DFT results

[DFT (r2SCAN)] CaHgO2 (space group #166), T/K = 600: frequency below which heat is carried (50%) = 62 cm-1, frequency below which heat is carried (90%) = 197 cm-1